Relaxed structures from a DFT study of Zr on Al's site near the interface of amorphous ZrO2 on amorphous Al2O3

They can include metastable forms and reference structures, such as a clean host or a free molecule. Learned potentials proposed many of the starting structures, and made any amorphous part.

A periodic cell (Al51O158Zr41, charge -1), relaxed in r2SCAN:
250
Lattice="11 0 0 0 11 0 0 0 23.5601" pbc="T T T"
Al 7.727 5.704 0.011
O 0.704 4.516 0.141
Al 3.251 7.147 0.06
Zr 0.003 6.567 0.152
Zr 4.602 2.276 0.429
Zr 1.086 9.475 0.421
O 9.617 3.083 0.528
O 3.704 5.415 0.514
O 2.294 0.149 0.606
O 7.096 7.249 0.557
Zr 8.116 1.797 0.851
Zr 4.462 9.988 1.044
O 10.089 8.294 1.056
Zr 8.036 8.94 1.059
O 1.667 7.534 1.232
O 4.366 7.779 1.386
O 8.627 10.935 1.355
O 7.423 4.952 1.613
O 0.868 1.95 1.696
O 6.304 9.845 1.764
Zr 5.317 5.804 1.889
O 4.315 1.095 2.001
O 4.981 3.679 1.992
O 10.218 5.866 2.108
Zr 0.013 3.816 2.175
O 0.775 9.755 2.438
O 6.947 1.578 2.591
O 3.34 9.873 2.716
Zr 2.12 0.619 2.832
Zr 10.605 8.01 3.078
O 8.475 8.915 3.118
O 1.587 4.284 3.162
Zr 2.921 7.924 3.241
O 3.883 6.134 3.335
Zr 8.252 5.296 3.429
O 6.608 6.642 3.411
Zr 7.37 10.731 3.517
Zr 5.181 2.393 3.581
O 9.493 3.565 3.557
O 1.212 7.023 3.901
O 9.084 0.666 4.178
O 3.32 1.633 4.166
O 6.953 3.863 4.229
O 9.363 6.904 4.403
O 1.04 0.712 4.532
O 6.055 9.451 4.483
O 4.451 3.96 4.651
Zr 2.679 4.98 4.67
Zr 7.449 7.904 4.908
Zr 8.385 2.452 5.001
O 10.877 8.898 4.999
O 6.528 1.344 5.099
O 3.392 8.334 5.123
Zr 10.443 10.791 5.511
O 7.517 5.922 5.736
O 8.444 9.632 5.657
O 1.978 3.349 5.758
O 4.264 0.234 6.047
Zr 5.803 4.752 6.017
Zr 2.458 1.315 6.142
Zr 10.883 7.068 6.085
O 1.583 5.882 6.191
Zr 4.729 9.279 6.241
O 10.036 1.903 6.258
O 10.163 5.082 6.272
O 4.151 5.896 6.488
O 7.749 3.366 6.702
O 6.527 8.235 6.723
O 1.339 10.745 6.779
O 4.861 3.166 7.094
Zr 5.758 1.313 7.223
Zr 0.709 4.056 7.204
O 1.079 8.005 7.49
O 7.807 0.753 7.613
Zr 8.488 5.163 7.574
Zr 7.812 9.655 7.601
O 9.931 10.426 7.558
O 9.391 7.238 7.665
Zr 2.839 6.831 7.829
O 1.332 2.195 7.884
O 5.811 10.336 7.939
O 6.443 5.153 8.013
O 3.759 8.656 8.038
Zr 9.565 1.589 8.215
O 3.684 0.924 8.36
Zr 0.713 9.77 8.437
O 9.958 3.664 8.452
O 1.421 5.351 8.562
Zr 5.113 3.994 9.043
O 6.113 2.206 9.059
O 4.183 5.899 9.439
O 8.431 9.179 9.502
O 10.88 0.682 9.582
O 8.662 5.534 9.614
Zr 2.199 1.653 9.697
Zr 4.349 10.286 9.655
O 3.269 3.451 9.782
O 2.109 10.334 9.759
Zr 9.487 7.377 9.945
O 8.732 2.194 10.146
O 0.082 8.597 10.089
O 2.359 7.316 10.227
O 5.818 8.581 10.269
O 6.155 0.049 10.52
O 0.813 3.52 10.51
Zr 2.245 5.157 10.477
Zr 9.78 4.052 10.671
O 3.809 0.894 10.926
Zr 6.84 1.876 10.913
O 5.917 3.846 10.964
Zr 4.463 7.23 11.01
Zr 7.317 9.542 11.214
O 10.698 5.912 11.261
O 3.654 9.11 11.405
Zr 1.601 8.881 11.528
Zr 10.321 0.845 11.56
O 1.467 1.272 11.712
O 8.524 7.792 11.654
O 8.249 0.424 11.977
O 8.323 4.384 12.229
O 6.228 6.479 12.189
O 10.32 2.714 12.284
Al 6.582 4.748 12.285
O 3.345 5.993 12.251
O 0.006 10.104 12.363
Al 3.111 0.817 12.559
Zr 1.435 3.251 12.582
O 6.57 2.122 12.951
Al 10.838 6.265 13.002
O 1.18 7.455 13.031
Al 7.566 7.295 13.139
O 7.027 9.068 13.207
O 3.098 2.397 13.392
O 2.205 10.376 13.446
O 4.606 0.19 13.472
Al 8.149 1.322 13.653
O 0.797 4.878 13.706
O 9.143 6.284 13.78
Al 2.796 6.63 13.813
O 9.849 0.711 13.952
O 6.622 4.567 14.082
O 3.695 8.168 14.135
Al 0.432 10.696 14.102
Al 5.545 1.464 14.226
Al 8.42 4.532 14.174
Al 3.718 9.952 14.402
O 8.697 2.82 14.52
O 4.375 5.804 14.71
O 7.006 0.474 14.782
O 6.785 7.279 14.924
Al 6.863 9.706 14.857
O 0.935 1.333 15.016
Al 10.279 2.152 15.133
Al 4.954 7.456 15.213
Al 5.33 4.484 15.269
O 2.027 6.249 15.392
Al 1.256 4.645 15.517
O 10.912 9.673 15.462
O 5.17 2.661 15.567
O 5.241 9.429 15.572
O 10.664 3.878 15.721
O 3.351 0.063 15.805
O 8.255 9.191 15.832
Al 2.375 1.568 15.994
O 2.418 3.44 16.113
O 8.371 5.254 16.069
Al 8.173 7.346 16.117
O 9.942 7.121 16.5
O 9.708 1.236 16.55
Al 9.335 10.446 16.566
Al 10.104 5.284 16.758
Al 0.061 8.481 16.754
O 4.241 7.327 16.888
O 5.745 4.854 17.034
Al 2.503 6.484 17.092
Al 4.379 10.375 17.157
O 0.837 5.438 17.344
Al 5.52 2.37 17.352
O 7.255 2.88 17.495
Al 7.473 4.694 17.494
O 1.583 7.969 17.5
O 5.408 0.702 17.73
Al 8.531 1.693 17.747
O 7.261 7.208 17.667
O 8.013 0.025 17.799
O 2.572 1.651 17.764
O 10.318 9.707 17.863
Al 2.577 3.462 17.951
Al 5.543 7.668 18.04
O 3.191 5.24 18.2
O 5.423 9.358 18.248
O 9.705 4.509 18.286
O 2.913 10.163 18.265
O 4.43 3.188 18.591
Al 4.907 4.989 18.687
Al 6.742 10.396 18.833
Al 2.108 8.8 18.95
O 1.209 3.548 19.117
Al 0.23 5.012 19.198
O 7.575 5.154 19.206
Al 2.676 0.603 19.312
O 9.085 2.143 19.326
O 5.288 6.604 19.378
Al 7.936 7.071 19.439
Al 10.663 10.448 19.435
O 0.843 0.722 19.613
O 9.646 7.038 19.682
O 7.543 8.959 19.65
Al 8.822 3.932 19.811
O 0.677 9.099 19.933
O 1.09 6.308 20.084
O 3.042 7.971 20.148
O 6.665 0.5 20.305
O 2.743 2.024 20.413
Al 0.982 2.335 20.396
O 5.325 4.467 20.481
Al 3.957 3.242 20.589
Al 10.968 7.617 20.598
O 9.445 10.878 20.599
Al 8.233 1.344 20.729
O 3.72 10.665 20.677
O 10.306 4.257 20.772
Al 2.663 6.342 20.966
O 7.837 3.129 21.089
Al 5.692 6.125 21.208
O 7.212 7.035 21.152
O 2.928 4.546 21.305
Al 5.22 0.329 21.441
Al 7.199 8.783 21.364
Al 3.926 8.927 21.387
O 5.034 2.267 21.613
O 5.611 9.416 21.725
Al 6.361 3.498 21.88
O 4.278 6.977 21.926
O 0.432 2.393 22.101
O 0.022 8.072 22.312
Al 9.474 10.679 22.358
O 8.411 1.064 22.498
Al 10.325 3.846 22.573
O 6.361 5.116 22.614
O 1.906 6.361 22.609
O 8.358 9.325 22.576
O 9.374 5.491 22.952
O 3.066 8.949 23.028
Al 2.45 4.561 23.087
O 0.028 10.971 23.098
O 5.026 0.38 23.22
O 2.726 2.786 23.412
Al 1.241 1.525 23.521
O 6.555 2.723 23.521

A periodic cell (Al51O158Zr41, charge -1), relaxed in r2SCAN:
250
Lattice="11 0 0 0 11 0 0 0 23.5601" pbc="T T T"
O 0.701 4.502 0.136
Al 3.276 7.127 0.082
Zr 0.022 6.551 0.165
Zr 4.62 2.235 0.416
Zr 1.103 9.456 0.374
O 9.597 3.095 0.512
O 3.718 5.399 0.544
O 7.085 7.254 0.5
O 2.304 0.141 0.561
Zr 8.124 1.779 0.822
O 10.088 8.272 1.049
Zr 4.473 9.968 1.042
Zr 8.036 8.915 1.067
O 1.671 7.545 1.255
O 4.378 7.754 1.411
O 8.608 10.922 1.372
O 7.43 4.971 1.591
O 0.837 1.93 1.655
O 6.304 9.814 1.763
Zr 5.34 5.764 1.875
O 4.331 1.046 1.981
O 4.984 3.642 1.981
O 10.22 5.852 2.107
Zr 10.993 3.799 2.159
O 0.743 9.8 2.377
O 6.944 1.591 2.556
O 3.313 9.846 2.696
Zr 2.063 0.575 2.756
O 1.607 4.308 3.062
Zr 10.632 8.027 3.059
O 8.479 8.932 3.113
Zr 2.971 7.896 3.239
O 6.631 6.697 3.343
Zr 8.262 5.318 3.412
O 3.936 6.107 3.371
Zr 7.38 10.764 3.473
Zr 5.166 2.353 3.572
O 9.469 3.575 3.555
O 1.246 7.041 3.874
O 3.279 1.566 4.101
O 9.066 0.7 4.153
O 6.901 3.888 4.172
O 9.366 6.939 4.378
O 0.957 0.727 4.453
O 6.019 9.523 4.452
Zr 2.637 4.978 4.626
O 4.373 3.866 4.681
Zr 7.431 7.928 4.855
Zr 8.328 2.464 4.99
O 10.883 8.934 4.956
O 6.485 1.358 5.067
O 3.414 8.365 5.138
Zr 10.386 10.807 5.506
O 1.775 3.384 5.637
O 7.486 5.942 5.643
O 8.434 9.663 5.625
Zr 2.318 1.389 5.964
Zr 5.786 4.715 5.957
O 1.556 5.912 6.133
Zr 10.859 7.125 6.077
O 9.986 1.918 6.244
O 10.141 5.142 6.232
Zr 4.743 9.414 6.16
O 4.144 0.39 6.271
O 4.099 5.854 6.45
O 7.62 3.432 6.645
O 6.485 8.27 6.652
O 1.282 10.831 6.756
O 4.839 3.219 7.169
Zr 0.655 4.092 7.212
O 1.078 8.095 7.429
Zr 5.727 1.387 7.451
Zr 8.45 5.227 7.492
O 7.757 0.768 7.613
O 9.342 7.318 7.605
Zr 7.798 9.651 7.569
O 9.914 10.419 7.57
Zr 2.818 6.873 7.708
O 1.532 2.266 7.857
O 6.399 5.284 7.93
O 5.811 10.318 7.927
O 3.728 8.729 7.961
Zr 9.527 1.555 8.236
O 9.832 3.695 8.311
Zr 0.75 9.849 8.45
O 1.301 5.529 8.464
O 3.983 0.979 8.854
Zr 5.079 4.214 9.005
O 6.161 2.422 9.215
O 4.122 6.062 9.39
O 0.016 0.718 9.511
O 8.571 5.617 9.523
O 8.384 9.252 9.487
Zr 4.319 10.02 9.554
Zr 2.227 1.75 9.725
O 3.185 3.624 9.665
O 2.198 10.425 9.816
Zr 9.463 7.432 9.932
O 8.854 2.098 10.058
O 0.056 8.691 10.051
O 0.637 3.624 10.245
O 5.775 8.523 10.2
O 2.308 7.445 10.253
Zr 2.113 5.316 10.353
Zr 9.539 4.016 10.514
O 5.854 10.989 10.663
Zr 5.663 1.917 11.127
O 5.58 4.077 11.065
Zr 4.426 7.228 11.091
O 10.637 5.998 11.18
Zr 7.279 9.625 11.188
O 3.739 1.668 11.45
Zr 10.217 0.873 11.452
O 3.677 9.136 11.482
O 8.463 7.859 11.613
Zr 1.586 8.948 11.573
O 1.353 1.463 11.757
O 8.261 0.333 11.966
O 10.096 2.78 12.127
O 8.235 4.518 12.151
O 6.157 6.58 12.225
Zr 1.03 3.508 12.308
Al 6.514 4.854 12.288
O 3.216 6.02 12.273
O 10.996 10.14 12.304
Al 2.808 1.255 12.934
O 6.538 2.146 12.95
Al 10.72 6.389 12.935
Al 7.52 7.375 13.131
O 1.109 7.526 13.074
O 6.954 9.126 13.175
O 2.155 10.536 13.446
Al 8.185 1.384 13.517
O 0.496 4.937 13.601
O 2.407 2.942 13.715
O 9.046 6.411 13.735
O 4.339 0.634 13.796
O 9.911 0.825 13.836
Al 2.75 6.642 13.868
O 6.622 4.632 14.061
Al 8.41 4.597 14.109
Al 0.374 10.718 14.07
O 3.546 8.235 14.227
Al 5.686 1.55 14.407
O 8.736 2.883 14.45
Al 3.621 10.053 14.453
O 7.098 0.492 14.73
O 4.413 5.898 14.69
Al 6.883 9.715 14.848
O 6.767 7.348 14.93
Al 1.563 4.116 15.043
Al 10.283 2.147 15.137
O 0.899 1.218 15.154
Al 4.921 7.557 15.223
Al 5.404 4.626 15.318
O 2.029 5.857 15.354
O 10.841 9.664 15.397
O 5.222 9.523 15.483
O 5.254 2.816 15.577
O 10.907 3.764 15.714
O 8.256 9.178 15.825
O 8.458 5.223 15.975
O 3.132 10.857 15.973
Al 8.231 7.297 16.059
Al 2.237 1.368 16.275
O 2.489 3.22 16.278
O 10.012 7.09 16.392
O 9.623 1.211 16.491
Al 9.339 10.417 16.546
Al 10.273 5.205 16.659
Al 0.085 8.469 16.681
O 4.317 7.357 16.895
O 5.848 4.884 17.08
Al 2.321 6.286 17.076
Al 4.385 10.329 17.196
Al 5.52 2.432 17.35
O 1.648 7.95 17.359
O 5.332 0.756 17.508
O 7.269 2.865 17.538
Al 7.649 4.681 17.504
O 0.745 5.54 17.595
O 7.375 7.148 17.664
Al 8.512 1.651 17.751
O 10.368 9.7 17.821
O 8.039 10.968 17.825
O 2.488 1.548 17.991
Al 5.636 7.628 18.013
Al 2.555 3.392 18.055
O 9.585 4.411 18.15
O 3.205 5.199 18.195
O 5.557 9.35 18.212
O 2.999 10.083 18.403
O 4.422 3.165 18.628
Al 4.933 4.986 18.682
Al 2.145 8.68 18.893
Al 6.904 10.234 18.909
O 1.144 3.546 19.174
Al 0.134 5.056 19.249
O 9.129 2.062 19.324
O 7.587 5.112 19.253
O 5.35 6.601 19.386
Al 10.686 10.375 19.431
Al 2.682 0.501 19.475
Al 8.002 6.949 19.46
O 9.732 6.858 19.675
O 7.661 8.828 19.704
O 0.851 0.624 19.764
Al 8.795 3.842 19.779
O 0.687 8.991 19.856
O 1.112 6.238 20.199
O 3.054 7.91 20.163
O 6.691 0.416 20.282
Al 0.977 2.295 20.409
O 2.733 1.998 20.502
O 5.332 4.443 20.485
Al 3.968 3.209 20.602
Al 0.005 7.558 20.614
O 9.436 10.784 20.575
Al 8.249 1.28 20.714
O 10.223 4.247 20.757
O 3.737 10.625 20.775
O 7.805 3.04 21.044
Al 2.69 6.299 21.005
Al 5.717 6.086 21.206
O 7.278 6.94 21.197
O 2.966 4.518 21.352
Al 7.245 8.678 21.414
Al 3.958 8.864 21.392
Al 5.269 0.273 21.45
O 5.056 2.214 21.601
O 5.657 9.35 21.696
Al 6.364 3.462 21.862
O 4.312 6.948 21.946
O 0.412 2.405 22.102
O 0.057 8.076 22.314
Al 9.498 10.632 22.334
O 8.439 1.018 22.481
Al 10.314 3.852 22.557
O 6.358 5.068 22.621
O 8.392 9.286 22.594
O 1.936 6.345 22.656
O 9.391 5.504 22.949
O 3.1 8.918 23.039
Al 2.464 4.538 23.117
O 0.042 10.957 23.067
O 5.098 0.336 23.225
O 2.736 2.764 23.433
Al 1.242 1.521 23.488
O 6.567 2.695 23.506
Al 7.729 5.71 23.532

A periodic cell (Al51O158Zr41, net moment 1 μB), relaxed in r2SCAN:
250
Lattice="11 0 0 0 11 0 0 0 23.5601" pbc="T T T"
O 0.694 4.506 0.134
Zr 10.987 6.563 0.144
Al 3.233 7.149 0.072
Zr 4.59 2.262 0.423
Zr 1.072 9.474 0.398
O 9.611 3.069 0.519
O 3.698 5.416 0.525
O 2.289 0.139 0.612
O 7.053 7.226 0.57
Zr 8.102 1.786 0.819
O 10.055 8.294 1.033
Zr 7.999 8.926 1.036
Zr 4.433 9.991 1.065
O 1.641 7.551 1.245
O 4.335 7.781 1.416
O 8.587 10.927 1.396
O 7.417 4.949 1.599
O 0.858 1.944 1.685
O 6.279 9.835 1.755
Zr 5.331 5.8 1.877
O 4.298 1.077 2.01
O 4.983 3.667 1.999
O 10.207 5.851 2.095
Zr 0.009 3.806 2.153
O 0.732 9.81 2.407
O 6.937 1.573 2.57
Zr 2.104 0.63 2.837
O 3.326 9.861 2.796
Zr 10.616 8.079 3.043
O 8.469 8.91 3.109
O 1.6 4.251 3.155
Zr 2.953 7.913 3.308
Zr 8.288 5.318 3.395
O 3.905 6.133 3.362
O 6.623 6.639 3.428
Zr 7.431 10.756 3.484
Zr 5.192 2.365 3.574
O 9.527 3.588 3.565
O 1.224 7.103 3.866
O 9.127 0.7 4.155
O 3.297 1.68 4.164
O 7.01 3.88 4.23
O 9.403 6.926 4.391
O 6.057 9.464 4.462
O 1.054 0.743 4.55
O 4.509 3.933 4.648
Zr 2.725 4.891 4.628
Zr 7.478 7.919 4.906
Zr 8.444 2.477 5.012
O 10.869 8.947 4.965
O 6.6 1.374 5.117
O 3.389 8.224 5.349
Zr 10.47 10.833 5.526
O 7.604 5.952 5.738
O 8.457 9.687 5.661
O 2.036 3.379 5.883
O 4.324 0.329 6.021
Zr 5.906 4.741 5.977
Zr 10.86 7.107 6.047
O 1.589 5.922 6.057
Zr 2.493 1.341 6.181
Zr 4.837 9.401 6.202
O 10.037 1.898 6.281
O 10.263 5.092 6.371
O 4.22 5.862 6.412
O 7.807 3.413 6.727
O 6.57 8.287 6.721
O 1.377 10.786 6.798
O 4.984 3.241 7.096
Zr 5.848 1.411 7.24
Zr 0.854 4.175 7.34
Zr 2.903 7.063 7.336
O 1.069 8.11 7.379
Zr 8.55 5.205 7.606
Zr 7.872 9.717 7.616
O 9.975 10.467 7.581
O 7.871 0.807 7.71
O 9.433 7.258 7.685
O 5.849 10.389 7.89
O 1.256 2.231 7.975
O 6.497 5.27 7.986
O 3.79 8.743 8.034
O 3.722 1.004 8.332
Zr 9.659 1.659 8.269
O 1.74 5.624 8.525
Zr 0.741 9.836 8.476
O 10.078 3.736 8.551
O 6.186 2.302 9.076
Zr 5.244 4.126 9.076
O 3.328 3.558 9.473
O 8.494 9.213 9.527
Zr 4.354 10.373 9.583
O 10.845 0.684 9.683
O 8.69 5.556 9.653
O 2.145 10.487 9.722
Zr 2.28 1.776 9.773
O 4.414 5.906 9.927
Zr 9.539 7.393 9.983
O 0.242 8.531 10.094
O 8.786 2.264 10.248
O 5.832 8.586 10.294
O 6.2 0.054 10.445
Zr 2.444 5.19 10.44
O 0.963 3.713 10.642
Zr 9.819 4.113 10.775
O 3.905 1.054 10.917
Zr 6.835 1.887 10.94
O 2.538 7.209 10.893
O 5.938 3.829 11.025
Zr 7.377 9.598 11.225
O 10.614 6.001 11.322
Zr 4.604 7.447 11.285
O 3.648 9.349 11.349
Zr 10.293 0.896 11.642
O 8.506 7.809 11.653
Zr 1.618 8.893 11.668
O 1.554 1.295 11.809
O 8.219 0.447 12.009
O 8.343 4.385 12.291
O 6.22 6.457 12.281
O 10.486 2.753 12.351
Al 6.591 4.716 12.35
O 10.98 10.127 12.383
Al 3.183 0.654 12.505
O 2.782 5.093 12.499
Zr 1.61 3.207 12.745
O 6.459 2.081 12.972
Al 10.782 6.279 13.072
O 1.138 7.443 13.136
Al 7.594 7.298 13.163
O 7.011 9.051 13.184
O 4.673 10.968 13.323
O 2.194 10.245 13.448
Al 8.016 1.304 13.736
O 3.304 2.054 13.729
O 3.805 7.939 13.727
O 0.607 4.849 13.775
O 9.089 6.322 13.827
Al 2.687 6.406 13.772
O 9.766 0.689 13.98
O 6.608 4.516 14.128
Al 0.386 10.69 14.117
Al 5.286 1.433 14.168
Al 8.404 4.527 14.25
Al 3.764 9.804 14.297
O 8.653 2.798 14.526
O 4.33 5.686 14.62
O 6.851 0.451 14.813
O 0.941 1.396 14.842
Al 6.791 9.688 14.828
O 6.772 7.215 14.899
Al 10.243 2.143 15.13
Al 4.943 7.331 15.088
Al 5.29 4.411 15.287
O 1.995 6.236 15.387
O 5.151 9.246 15.419
Al 1.145 4.662 15.546
O 10.886 9.669 15.468
O 5.106 2.617 15.617
O 3.434 0.024 15.676
Al 2.528 1.637 15.696
O 10.592 3.828 15.805
O 8.194 9.179 15.803
O 2.388 3.49 16.001
O 8.342 5.226 16.087
Al 8.146 7.33 16.096
O 9.704 1.207 16.549
O 9.909 7.109 16.495
Al 9.28 10.426 16.561
Al 10.051 5.276 16.797
O 4.207 7.254 16.777
Al 0.032 8.465 16.755
O 5.703 4.856 17.023
Al 2.48 6.465 17.072
Al 4.309 10.368 17.121
O 0.799 5.434 17.328
Al 5.492 2.321 17.373
O 7.221 2.868 17.497
Al 7.415 4.69 17.504
O 1.561 7.951 17.494
O 2.612 1.638 17.575
O 7.235 7.17 17.64
Al 8.515 1.689 17.734
O 7.967 0.027 17.776
O 5.363 0.654 17.771
Al 2.551 3.423 17.861
Al 5.502 7.615 17.949
O 10.259 9.673 17.853
O 5.395 9.312 18.107
O 3.151 5.205 18.163
O 2.864 10.149 18.205
O 9.688 4.529 18.329
O 4.406 3.169 18.583
Al 4.858 4.971 18.673
Al 6.659 10.399 18.781
Al 2.082 8.794 18.942
O 1.196 3.51 19.056
Al 2.644 0.626 19.191
Al 0.235 4.977 19.195
O 7.54 5.145 19.214
O 9.059 2.137 19.316
O 5.239 6.599 19.331
Al 7.887 7.08 19.423
Al 10.637 10.442 19.399
O 0.817 0.727 19.52
O 7.457 8.963 19.612
O 9.589 7.083 19.697
Al 8.799 3.927 19.818
O 0.652 9.102 19.919
O 1.052 6.296 20.086
O 3.007 7.961 20.142
O 6.628 0.489 20.291
O 2.721 2.003 20.339
Al 0.957 2.316 20.358
O 5.282 4.465 20.469
Al 3.919 3.231 20.564
Al 10.935 7.622 20.587
O 3.697 10.647 20.627
O 9.426 10.866 20.572
Al 8.2 1.327 20.71
O 10.306 4.22 20.769
Al 2.63 6.337 20.968
O 7.81 3.112 21.085
O 7.165 7.046 21.138
Al 5.658 6.124 21.185
O 2.886 4.531 21.297
Al 7.157 8.798 21.333
Al 5.176 0.32 21.422
Al 3.895 8.925 21.375
O 4.991 2.264 21.609
O 5.574 9.416 21.728
Al 6.326 3.492 21.86
O 4.248 6.967 21.917
O 0.439 2.371 22.082
O 0.018 8.075 22.305
Al 9.468 10.654 22.322
O 8.4 1.038 22.486
Al 10.327 3.827 22.562
O 6.34 5.111 22.594
O 1.891 6.356 22.622
O 8.326 9.319 22.561
O 9.362 5.485 22.939
O 3.052 8.945 23.031
Al 2.444 4.556 23.086
O 0.009 10.966 23.084
O 4.986 0.368 23.214
O 2.718 2.781 23.414
Al 1.236 1.514 23.51
O 6.536 2.713 23.505
Al 7.709 5.696 23.545
